Computed values

At the rev-vdW-DF2 level, CH2CH2OH adsorbed on Ru(0001) precovered with 9.8 O per nm² (1.02 nm² cell) shows an adsorbate net charge from Bader charge analysis of -0.06 e, a work function change upon adsorption, ΔΦ of -0.84 eV and a highest unscaled harmonic adsorbate frequency ω_max of 3561 1/cm.